{"compound": "MgNa6O4", "space_group": "P6_3mc", "method": "r2SCAN+rVV10", "density [g/cm³]": 2.64, "energy above competing phases [meV/atom]": 15, "cohesive energy [eV/atom]": 3.49}
{"compound": "MgMnPF", "space_group": "P4/nmm", "method": "r2SCAN", "density [g/cm³]": 3.82, "energy above competing phases [meV/atom]": 154, "cohesive energy [eV/atom]": 3.99}
{"compound": "In5Se5Br", "space_group": "Pmn21", "method": "r2SCAN+rVV10", "density [g/cm³]": 5.91, "energy above competing phases [meV/atom]": 5, "cohesive energy [eV/atom]": 3.25}
{"compound": "Ta3Se4", "space_group": "P6_3/m", "method": "r2SCAN", "density [g/cm³]": 9.38, "energy above competing phases [meV/atom]": -5, "cohesive energy [eV/atom]": 5.69, "states at Fermi level [per eV per atom]": 0.42}
{"compound": "Bi6In2Sr5", "space_group": "Pbam", "method": "r2SCAN+rVV10", "density [g/cm³]": 6.92, "energy above competing phases [meV/atom]": -18, "cohesive energy [eV/atom]": 3.18, "states at Fermi level [per eV per atom]": 0.16}
{"compound": "HgCd2O3", "space_group": "C2/m", "method": "r2SCAN", "density [g/cm³]": 8.89, "energy above competing phases [meV/atom]": 6, "cohesive energy [eV/atom]": 2.84}
{"compound": "Ga5As3S3", "space_group": "Pmm2", "method": "r2SCAN+rVV10", "density [g/cm³]": 4.50, "energy above competing phases [meV/atom]": 23, "cohesive energy [eV/atom]": 3.64}
{"compound": "In3RuY4", "space_group": "P4/mmm", "method": "r2SCAN", "density [g/cm³]": 6.73, "energy above competing phases [meV/atom]": 15, "cohesive energy [eV/atom]": 4.32, "states at Fermi level [per eV per atom]": 0.42}